Computed values

InMe3 adsorbed on 4H-SiC(0001), with one OH on each top Si atom, adsorbed as the whole molecule, 1.02 per square nanometre by r²SCAN+rVV10 (remark: an idealized termination) -> shortest bond from adsorbate In to surface O 2.61 Å, largest change in In-C bond length on adsorption 0.019 Å
InMe3 adsorbed on amorphous HfO2 with 6.7 OH per nm², coverage 0.84 per nm², intact by r²SCAN+rVV10 (remark: one small patch, and a learned potential made the glass) -> shortest bond from adsorbate In to surface O 2.35 Å, largest change in In-C bond length on adsorption 0.050 Å